First-principles data

the gas-phase abstraction Ir(EtCp)(chd) + OH → Ir(cyclo[C(CHCH3)CHCHCHCH])(chd) + H2O, chd: 1,3-cyclohexadiene; ωB97X-D3(BJ); entropy of activation at 298 K with respect to the free reactants (doublet channel, 1 bar standard state) -143.3 J/(mol K); ΔZPVE from the separated reactants to the doublet TS -2.4 kJ/mol